First-principles data

Crystal  Symmetry  Functional  Result  experiment
CsCdBr3  P63/mmc  PBE  lowest optical phonon at the zone centre (negative if imaginary) 17.36 cm⁻¹; mean electronic relative permittivity 3.261; long-wavelength refractive index (mean over directions) 1.806; birefringence (extraordinary less ordinary index) 0.071  refractive index = 1.76 (hexagonal, at 1000 nm)
Hf3WSi2  C2  PET-MAD-S 1.6 (machine-learned potential)  lowest optical phonon at the zone centre (negative if imaginary) 84.35 cm⁻¹  -